compound, space group, system, method, remark, maximum zone-center phonon frequency (no LO-TO splitting) [cm-1]
In₂GaAs₃, #119, under biaxial strain of -0.8% in the (001) plane, PET-OMat-S (machine-learned potential), without LO-TO splitting, 232